## amorphous InGaZnO4 (cooled at 270 K/ps), O atom (neighbours Zn at 1.84 Å (which has 3 O), In at 2.09 Å (6 O), In at 2.11 Å (6 O); 3.0 Å from the defect) at an O vacancy (charge 0; the missing O was bonded to 1 In, 1 Ga and 2 Zn; nearest metals Ga at 1.7 Å, In at 1.8 Å, Zn at 2.5 Å, Zn at 2.6 Å and Ga at 3.4 Å)
DFT (r2SCAN) results
remark: not checked against measurements; a learned potential made the glass; with the core hole its sign may differ
initial-state chemical shift of the O 1s binding energy from its mean in the defect-free film: -0.52 eV
initial-state O 1s core-level binding energy shift relative to the same atom in the defect-free structure: 0.27 eV